DFT results

BEEF-vdW predicts that a neutral chlorine vacancy in BeCu2Cl4 (I-42m) (35-site supercell) has a net spin moment of the cell of 0.998 μB and a largest spin moment on one atom of 0.133 μB.